DFT results

MoTiSe4 (#65) was studied in HSE06 (remark: doubtful: it includes the strain energy of another functional's geometry), where its formation enthalpy equals -0.62 eV atom⁻¹.